DFT results

Formula & Method & Result \\
\hline
junction between ZnTe and Zn0.5Cd0.3125Mg0.1875Te, pseudomorphic on Zn0.5Cd0.3125Mg0.1875Te(001) & HSE06+SOC & electron barrier from the first layer into the second -0.106 eV; hole barrier from the first layer into the second 0.235 eV; theoretical first layer's gap 1.73 eV; theoretical second layer's gap 1.86 eV \\
junction between ZnO and MgxZn1−xO (x = 0.3125), pseudomorphic on GaN(10−10) & HSE06+SOC & electron barrier from the first layer into the second 0.390 eV; theoretical first layer's gap 2.47 eV; theoretical second layer's gap 3.13 eV \\